Calculated properties

| crystal | system | theory | remark | result |
|---|---|---|---|---|
| Ru(0001) fully covered with fcc-site H | N atom (in C16H40N4Ta, which has no bond to the surface; bonded to H, 2 C and Ta) of reacted Ta(NtBu)(NEt2)3 (turned into C16H40N4Ta (with H from the slab, with no bond to the surface)), coverage 0.63 × 10¹⁴ cm⁻² | RPBE ΔSCF on r2SCAN+rVV10 geometries | its lab check passed, but had no case like this; other products may be lower; the hole is probably overscreened in this small cell | core-level N 1s binding energy (from the Fermi level, calibrated to one measured line) 400.83 eV |
| clean Y2O3(111), bixbyite (D5_3) structure | ligand transfer O* + BF3 → O-BF2* + F*, which hands F to a top Y atom (originally bonded to 5 O), surface unit cell of 1.94 nm² | r2SCAN+rVV10 | not checked against measurements; the ligand ends on another atom | reaction energy (from the separated reactants to the product) -2.95 eV |